Simulation summary

one-shot HSE06 on r2SCAN+rVV10 orbitals and geometries gives a vacuum-separated HfO$_{2}$ (001) slab containing 8 cation planes and constructed from the tetragonal structure (space group P42/nmc) (top and bottom surfaces each with 2 H$_{2}$O added per 25 Å², Miller indices of the 3.6 × 3.6 × 5.2 Å cell) (remark: not checked against measurements; it may have no barrier to the lower form; sensitive to the arrangement of H; only metastable) a change in ionisation energy from the bare film (from the bulk band edge, mean of both faces) of -1.59 eV.
one-shot HSE06 on r2SCAN+rVV10 orbitals and geometries predicts that a slab model of the monoclinic ZrO$_{2}$ (100) surface (P21/c, free-standing, 6 cation layers) (NH$_{3}$ adsorbed on both faces, 2 per 28 Å² on each) (remark: not checked against measurements; sensitive to the arrangement of H) has a change in ionisation energy from the bare film (from the bulk band edge, mean of both faces) of -3.28 eV.